formula & symmetry & theory & magnetic moment [Bohr magnetons per atom] \\
\hline
rubidium potassium nickel bromide (Rb₃K₃NiBr₈) & R3̄m & r2SCAN+U+rVV10 & 0.13 \\